[PBE0-D3(BJ)/SMD//B3LYP-D4] aqueous Ga–P oxidation reaction between H2O2 and the Ga(OH)2(H2O)–PH2 molecular cluster model of GaP, 1 M etchant, +4 explicit H2O, multi-step oxidation (remark: this method missed its lab check; includes the metal's uptake of water; the metal may hold too few waters): relative Gibbs energy of the pre-reactive complex (25 °C, separated reactants as zero) = -17.4 kJ/mol, free energy of TS1 with respect to the isolated reactants at 25 °C (Ga–O formation with 2 H transfers) = 25.3 kJ/mol, relative Gibbs energy of intermediate 1 (bond intact, new group other than H2O on the metal center, 25 °C, separated reactants = 0) = -10.4 kJ/mol, G_rel of the 2nd TS (2 H transfers, T = 25 °C, zero at isolated reactants) = 47.6 kJ/mol, ΔG(separated reactants → Int2) at 25 °C, with the bond still intact and a new ligand other than water on the metal = 12.4 kJ/mol, Gibbs energy of the third transition state relative to the separated reactants (P-O forming, Ga-P breaking, O-O breaking and H transfer, 25 °C) = 79.0 kJ/mol
[r2SCAN with semicore states] a-InGaZnO4 (cooling rate 3 K/ps), In atom (bonded to 6 O at 2.10 to 2.55 Å), defect-free, melt-quenched sample 6 (remark: such values missed their lab check, which had only other elements; a learned potential made the glass; the sign means little, as η is near 1): C_Q(¹¹⁵In) = 265 MHz
[HISS + transition-state theory with r2SCAN prefactors] H interstitial in an amorphous In-Mg mixed oxide (In:Mg = 5:1 by moles of metal), structure 2, 145 atoms per cell (remark: a learned potential made the glass; the activation energy is too high, to judge by measurements on In-Ga-Zn oxides): E_a of defect diffusion in charge state +1, 100–400 °C = 1.49 eV, log10 of the diffusion pre-exponential factor D_0 in cm²/s, charge state +1, 100 to 400 °C = -1.0
[harmonic transition-state theory on optB88-vdW//rev-vdW-DF2] Si3H8* ⟶ SiH3SiH2SiH2* + H* on a 10.1 nm⁻² F-precovered, Si-terminated RhSi(011) surface (MnP type, b < a < c), 1.58 nm² of surface per periodic cell (remark: the same calculation in rev-vdW-DF2 missed its lab check on clean surfaces' barriers; the layer has a lower arrangement that the search missed; the surface itself rearranges; counts from the reactant's rearranged layer; may include a further rebuilding of the surface; a lower path, on which other bonds change too, may exist; the barrier may be too low, as DFT didn't follow the whole path; any barrier to entering the layer is left out; DFT didn't follow the whole path): log10 of the reactive sticking coefficient at 300 °C, neglecting site blocking by the layer = 0.0
[r2SCAN meta-GGA] Zn on Ti's site in amorphous TiB2, mean over sites (remark: not checked against measurements; a learned potential made the glass): E_f of the substitutional defect relative to bulk Zn and bulk Ti = 2.72 eV
[HSE06 ΔSCF] SiO2 layer on the (111) surface of silicon, Si atom (bonded to 4 Si at 2.33 to 2.37 Å; 3.3 Å from the defect's centre; 7.0 Å into the Si from the interface) at interstitial H (charge +1; 9.0 Å into the Si from the interface) in a stack (remark: atoms' shifts narrowly missed their lab check; one small model of the interface; the frozen core made Si's shifts 12% too large in test molecules): Si 2p binding energy shift with respect to the same atom without the defect = 0.48 eV
[ωB97M-V//ωB97X-D3(BJ)] gas-phase addition Mo((CH3)3CN)2(N(CH3)2)2 + HCl → Mo((CH3)3CNH)((CH3)3CN)(N(CH3)2)2Cl (remark: not checked against measurements): ΔH of reaction at 298 K = -81.6 kJ/mol, reaction Gibbs energy Δ_rG at 100 °C and 1 bar = -15.6 kJ/mol, reaction Gibbs energy Δ_rG at 200 °C and 1 bar = 1.3 kJ/mol, reaction Gibbs energy Δ_rG at 300 °C and 1 bar = 18.0 kJ/mol, reaction Gibbs energy Δ_rG at 400 °C and 1 bar = 34.5 kJ/mol
[r2SCAN+rVV10 on rev-vdW-DF2 geometries] Au(111) (clean surface), ordered monolayer of the phosphonic acid C18H39O3P (R-PO(OH)2 → RPO3* + H2, R = octadecyl), molecular coverage 4.58 nm⁻², 1 per periodic cell (remark: not checked against measurements; without the herringbone reconstruction): average reaction energy per adsorbate (uncoated surface and gas as reference, negative = favourable) = -0.26 eV, bare-substrate work function = 5.25 eV
[r2SCAN ΔSCF on HSE06 geometries] amorphous Al2O3 on an amorphous InGa3Zn2O8 substrate, O atom (bonded to 1 Al at 1.81 Å, 1 Ga at 1.82 Å and 1 In at 2.24 Å; 1.9 Å from the defect's centre; 0.6 Å into the amorphous InGa3Zn2O8 from the interface) at an O vacancy (charge +2; 0.2 Å into the amorphous InGa3Zn2O8 from the interface) in a stack (remark: atoms' shifts narrowly missed their lab check; one small model of the interface; includes a wider rearrangement of the stack): O 1s binding energy shift with respect to the same atom without the defect = 0.26 eV
[HSE06 hybrid DFT] Si vacancy near the SiO2/relaxed Si0.75Ge0.25(001) interface, 1.2 Å into the Si0.75Ge0.25 from interface 1, at a site bonded to 1 Ge + 1 O + 2 Si (remark: one site in one model; the carrier is trapped on other atoms nearby; its rebonding leaves an atom further out short of a bond; this method missed its lab check): isotropic 73Ge hyperfine splitting constant of the atom bearing the most spin density, in the +1 charge state = -107.0 MHz
[r2SCAN meta-GGA] tungsten in Pm-3n, cubic, Os impurity (remark: this method missed its lab check on differences between solutes): equilibrium activation enthalpy of vacancy-assisted diffusion, with its most stable site as the zero of energy = 7.19 eV
[r2SCAN meta-GGA] gallium arsenide, defect pair of a S atom occupying an As lattice site and a Ga monovacancy, q = -2 (remark: such values missed their lab check; one k-point can split like atoms by about 0.3 eV): As 3d E_B(defective) − E_B(pristine) in the initial-state picture for an atom 2.8 Å from the defect centre = -1.12 eV, initial-state As 3d BE shift vs. the perfect crystal (avg. of 2 atoms, 2.9 Å from defect center) = -1.14 eV
[r2SCAN meta-GGA] amorphous indium gallium oxide with an atomic In:Ga ratio of 1:2, O atom (bonded to 1 In and 2 Ga; 2.95 Å from the defect) at an O vacancy holding one H (charge -1; as H on metal; the missing O was bonded to 1 In and 2 Ga; nearest metals Ga at 1.7 Å, Ga at 1.9 Å, In at 2.2 Å, In at 3.2 Å and Ga at 3.5 Å) (remark: such values missed their lab check; a learned potential made the glass; the structure isn't a minimum in HSE06; metals trap two of the electrons, and in HSE06 such forms are almost never as stable as charge +1): C_Q (e²qQ/h) of ¹⁷O = 5.95 MHz, quadrupole asymmetry parameter η = 0.07
[r2SCAN ΔSCF on r2SCAN+rVV10 geometries] bare NiSi(010), in the setting Pnma, whose b is the shortest axis, O atom (bonded to C and Si; one of 2 alike) of intact adsorbed Si(OEt)4, coverage 0.44 per nm² (remark: its lab check passed, but had no case like this; the thin slab distorts; the surface is metastable, as it has a lower form): O 1s core-level binding energy relative to E_F (calibrated against one experimental peak) = 533.85 eV
[PBEsol on HSE06 geometries] magnesium oxide, defect pair of a Ga atom occupying a Mg lattice site and a Ga atom occupying a Mg lattice site, charge -1, spin 1/2, about C2h symmetry, nucleus: Mg with 6 O at 2.01 to 2.12 Å, 4.45 Å from the atom with the most spin, mean of 2 alike (remark: this charge is never the stable one; the isotropic part lacks core polarization): ²⁵Mg Fermi contact term a_iso = -2.69 MHz, ²⁵Mg axial hyperfine parameter b (A∥ = a + 2b) = -0.25 MHz
[HSE06 hybrid DFT] zinc-blende InP in F-43m, Ga on P's site, in its lowest form at each charge (remark: the same atoms are lower as another defect; the spin is unsure): shift of the defect formation energy on -1.5% hydrostatic volume change, q = +1, Fermi level pinned at the valence band maximum = 86 meV, shift of the defect formation energy on +1.5% hydrostatic volume change, q = +1, Fermi level pinned at the valence band maximum = -86 meV, formation energy shift for q = +1 at E_F = E_V under -2% in-plane biaxial strain on (001), energetically preferred orientation = 165 meV, formation energy shift for q = +1 at E_F = E_V under +2% in-plane biaxial strain on (001), energetically preferred orientation = 4 meV, strain-induced shift in formation energy for the lowest-energy defect orientation, uniaxial stress along [110], -1% strain, q = +1, E_F = E_VBM = 76 meV, strain-induced shift in formation energy for the lowest-energy defect orientation, uniaxial stress along [110], +1% strain, q = +1, E_F = E_VBM = 4 meV
[DD-PBE0 on r2SCAN geometries] Mo atom dissolved interstitially in amorphous GeS2, in charge state +3, E_F = (E_VBM + E_CBM)/2, averaged over the most favourable site per cell (remark: not checked against measurements; a learned potential made the glass; the guest binds to a flaw of the glass in some cells; this method may prefer other sites): solution energy relative to a free Mo atom = -2.97 eV
[PBEsol on HSE06 geometries] alpha-Al2O3 in R-3c, Ga on Al's site next to Zn on Al's site, charge 0, spin 1/2, about C1 symmetry, nucleus: Ga with 6 O at 1.89 to 2.09 Å, part of the defect, 4.26 Å from the atom with the most spin (remark: HSE06, which gave the structure, may spread the hole too far): ⁶⁹Ga nuclear quadrupole coupling eQV_zz/h = 8.89 MHz, Voronoi spin population of the atom = -0.001 electrons
[HSE06 hybrid DFT] rutile germanium dioxide in P42/mnm, tetragonal, Cu at an interstitial site: shortest Cu–O bond length, q = +2 = 1.80 Å, shortest Cu–O bond length, q = +1 = 1.93 Å
[ωB97M-V//ωB97X-D3(BJ)] the product complex of the gas-phase ligand exchange Ti(CH3)Cl3 + AlI3 → Ti(CH3)Cl2I + AlClI2, singlet (remark: not checked against measurements): H_rel (298 K, separated reactants as zero) = -59.3 kJ/mol
[rev-vdW-DF2] F adatom on the ferromagnetic Co(0001) surface, F coverage 10.5 atoms/nm² (5 per cell), most weakly bound adatom at its most stable site, the rest staying adsorbed (remark: metastable, as a structure with another adatom moved lies lower): height of F relative to the top atomic plane of the clean surface = 1.51 Å, minimum F–Co interatomic distance = 1.99 Å, distance from F to its nearest F neighbor in the adlayer = 2.60 Å, q_Bader(F) = -0.62 e, net change in the slab magnetic moment = 2.1 Bohr magnetons
[rev-vdW-DF2] bare (110)-oriented Mo, band of the symmetric Mo-Si stretch of SiH bonded to three Mo (one mode per cell) at the reacting site before the step SiH3* → SiH2* + H* (earlier: SiH4 dissociates at its bond to H), cell covering 1.1 square nanometres (remark: not checked against measurements): surface-normal component of the infrared intensity per cell = 2.2 km/mol
[HSE06 on r2SCAN geometries] germanium in Fd-3m, cubic, Fe on an interstitial site at the Shockley partial with a 90° angle between Burgers vector and dislocation line, Burgers vector 1/6⟨112⟩, line along ⟨110⟩, glide plane (111), core structure: glide set, with the double-period reconstruction, one defect per 16.1 Å of line (remark: not checked against measurements; an electronic state is unsure): thermodynamically stable defect charge state at the core, midgap Fermi level = 1 e, equilibrium charge state q in the bulk for E_F = E_VBM + E_g/2 = 1 e, (+1/0) transition level above the bulk valence band maximum for the defect at the dislocation core = 0.42 eV
[LAK on r2SCAN geometries] amorphous indium gallium zinc oxide with an atomic ratio of In:Ga:Zn = 3:1:1, O atom (bonded to 1 In, 1 Ga and 1 Zn at 1.82 to 2.21 Å), defect-free, melt-quenched sample 7 (remark: such values missed their lab check; a learned potential made the glass): C_Q (e²qQ/h) of ¹⁷O = -4.31 MHz